crystal & symmetry & case & functional & remark & mean atomic volume [A^3/atom] \\
\hline
SrCaTiSnO6 & Pmmm & at 2.5 GPa & PET-MAD-S 1.6 (machine-learned potential) & - & 12.3 \\
SnGe2S3 & Cm & - & GGA-PBEsol & doubtful: it relaxed to a cell whose proportions differ from the given one's by over 8% & 21.3 \\
monoclinic Sn$_{7}$ZnO$_{8}$ & Cm & - & rev-vdW-DF2 & - & 17.1 \\
tetragonal SbAl$_{2}$NP$_{2}$ & I-4m2 & - & GGA-PBE & - & 18.8 \\
trigonal PbCdSSe & P3m1 & [11-20] axis strained uniaxially by -1% & GGA-PBE & - & 25.4 \\
rhombohedral Cd$_{2}$NF & R-3m & - & GGA-PBEsol & - & 14.1 \\
monoclinic Pt$_{2}$Pd$_{2}$GeSi$_{3}$ & Pm & (001) in-plane biaxial strain of -3% & LDA & - & 14.4 \\
4H-GeC & P63mc & +2% biaxial strain in the (0001) plane & SCAN & - & 12.4 \\